| Compound | Symmetry | System | Theory | Result |
|---|---|---|---|---|
| CsRbPdH4 | I-4m2 | - | r2SCAN | CBM effective mass 0.66 m₀ |
| Cd5Hg3Se2Te6 | Pmm2 | Sb at the Te position (site 2 of 4), 1/12 substitution | r2SCAN | substitution energy 1.48 eV |
| PdNi3N | C2/m | neutral N monovacancy, simulation box of 30 atoms | N12 | density of electronic states g(E) within roughly 0.4 eV on either side of the Fermi level 1.303 states/eV per atom |
| Be2H4BNO3F2 | R3 | neutral B-on-Be antisite (site 1 of 2), 52-atom cell, from the pure elements | PET-OMAD-S+D3(BJ) (machine-learned potential) | formation enthalpy 1.64 eV |
| Sr3PbCu2O6 | C2 | - | PBEsol+SOC | largest single-site spin moment (m_max) 0.000 μ_B |
| Ca2PdAu | - | film, in (110) orientation,, t ≈ 10 Å, outermost Ca atoms replaced with Ba | r2SCAN | density of electronic states g(E) within roughly 0.2 eV on either side of the Fermi level 0.573 states/eV per atom |
| Rb2NiSb2 | Cmcm | (100) facet, slab thickness = 14.7 Å | PBEsol | theoretical band gap 0.17 eV |
| TiV2Cr | P4/mmm | - | PBEsol | density of electronic states g(E) within roughly 0.2 eV on either side of the Fermi level 1.580 states/eV per atom; mean Fermi speed 2.902 10⁵ m/s |
| BaHfV2O8 | P-3m1 | Nb substituting for V, 1 in 6 | r2SCAN | cell length a 5.664 Å; unit-cell parameter c 7.280 Å; average bond length at the dopant site (4 nearest neighbors) 1.845 Å; per-atom volume change ΔV/V_0 1.601 % |
| CeZn2Al2 | I4/mmm | - | v2-sregTM | magnetic moment 0.17 μB per atom |
| Sc3Ga4Ge2 | P-62m | (10-10) facet, slab thickness = 11.9 Å | HSE06 | theoretical band gap 0.00 eV |
| Nb2Cu | - | film, in (101) orientation,, t ≈ 8 Å, outermost Cu atoms replaced with Ag | HSE06 | theoretical band gap 0.00 eV |
| MgZn3Si2O8 | C2 | neutral Si vacancy, 28-atom cell | r2SCAN | avg. 1NN radial relaxation around the defect (+ outward, − inward) 0.224 Å; largest displacement magnitude among host-lattice atoms 0.495 Å |
| ZrCuGa | Pnma | (010) facet, slab thickness = 6.2 Å | LDA | density of electronic states g(E) within roughly 0.2 eV on either side of the Fermi level 0.927 states/eV per atom |
| Ru2GeSi | P21 | (001) surface, 9.5 Å film | PBEsol | E_vac − E_F 4.64 eV |
| Sn4S5SeTe2 | Pm | - | r2SCAN+SOC | density of electronic states g(E) within roughly 0.4 eV on either side of the Fermi level 0.191 states/eV per atom |
| SrAgCu2 | R3m | (11-20) surface, 8.6 Å film | LDA | E_vac − E_F 3.25 eV |
| WCrB | Pnma | (100) surface, 8.8 Å film | LDA | density of electronic states g(E) within roughly 0.2 eV on either side of the Fermi level 0.753 states/eV per atom |
| HfNiSiGe | Pm | - | HSE06 | theoretical band gap 0.00 eV |
| Ti8Ir2Ga | C2/m | - | PBEsol | density of electronic states g(E) within roughly 0.4 eV on either side of the Fermi level 1.122 states/eV per atom; Hill-averaged shear modulus G_H 56.13 GPa; Young's modulus E in the Hill approximation 150.3 GPa; ν_H 0.339; polycrystalline longitudinal sound velocity 5.297 km/s; polycrystalline transverse sound velocity 2.617 km/s |
| TaW2Mo2 | R-3m | (0001) facet, slab thickness = 13.7 Å | r2SCAN | specific surface energy 3.28 J/m2 |
| CdZn3S3Se | Cm | neutral S on the Se site, simulation box of 32 atoms | HSE06 | theoretical widest DOS gap near the Fermi level E_F 2.632 eV; theoretical E_LUMO − E_HOMO 2.632 eV |
| CrAlF6 | R-3 | (11-20) surface, 9.9 Å film | LDA | magnetic moment 0.38 μB per atom |
| La2Zn7Ag | Amm2 | - | r2SCAN | ρ_calc 7.069 g cm⁻³; avg. NN distance r_NN 2.672 Å; cell length a 6.093 Å; unit cell dimension b 6.260 Å; unit-cell parameter c 10.39 Å; average bond length from Zn to its 5 closest atoms 2.586 Å |